Calculated properties

orthorhombic InS (space group #58) | HSE06 hybrid DFT | computed band gap 2.25 eV; vs measured: band gap = 1.9 eV (orthorhombic)
cubic Pd$_{16}$Ti$_{6}$Si$_{7}$ (space group #225) | r2SCAN meta-GGA | shear modulus 71 GPa | Young's modulus 190 GPa
monoclinic Ga$_{16}$In$_{8}$PN$_{23}$ (space group #6), (010) face | r2SCAN meta-GGA | surface energy 1.41 J/m2
IrAg53Au6Zn20 (space group R3m) | r2SCAN meta-GGA | volume 16.5 Å³/atom
tetragonal Pt$_{9}$OsNi$_{8}$Co$_{2}$ (space group #87) | r2SCAN meta-GGA | density 16.02 g/cm³ | energy above competing phases 51 meV/atom | cohesive energy 5.37 eV/atom | states at Fermi level 0.93 per eV per atom
trigonal HfEu$_{2}$N$_{3}$ (space group #164), (10$\bar{1}$2) face | r2SCAN meta-GGA | adsorption energy of whole NH3 in r2SCAN -0.64 eV
rhombohedral Ru$_{4}$CuPb$_{3}$O$_{14}$ (space group #166), neutral oxygen-site vacancy (V$_\text{O}$) | DFT (PBEsol) | change of the net moment by a vacancy 0.00 μB
hexagonal MoN$_{2}$ (space group #187) | r2SCAN meta-GGA | density 7.26 g/cm³ | cohesive energy 5.47 eV/atom
monoclinic Hf$_{8}$SmCaC$_{3}$N$_{7}$ (space group #10) | r2SCAN meta-GGA (remark: 4f moments left out) | net magnetic moment 0.00 μB/atom
tetragonal Sn$_{5}$Co$_{8}$Mn$_{3}$Ba (space group #123) | r2SCAN meta-GGA | formation energy -0.10 eV/atom
monoclinic SnZnMgGeN$_{4}$ (space group #7), nitrogen-site vacancy (V$_\text{N}$) | the study of a defect in DD-RSH-CAM (on r²SCAN's structures) | defect's donor level by DD-RSH-CAM, below the conduction-band bottom 0.13 eV | distance of the anion vacancy's deepest level from a band edge, by DD-RSH-CAM 0.65 eV
orthorhombic Nb$_{5}$GaO$_{12}$ (space group #65) | r2SCAN meta-GGA | bulk modulus 243 GPa
FeNi5Ge3 (space group P63/mcm), (10-10) surface | r2SCAN meta-GGA | work function 4.85 eV
monoclinic C$_{2}$O$_{7}$S (space group #5), (110) face | r²SCAN+rVV10 | surface energy 0.11 J/m2
monoclinic MnNi$_{9}$O$_{10}$ (space group #12) | r²SCAN+U | bulk modulus 206 GPa
BeGa2SnAs4 (space group I-42m), interstitial H | r2SCAN meta-GGA | volume that one added H atom takes up 9.0 Å³ | change of the cell's net moment with one H atom added 0.00 μB